Simulation summary

At the LDA level, Ge2Si3C3Sn2 (R3m, No. 160) shows a density of states within about 0.2 eV of the Fermi energy of 0.170 states/eV per atom.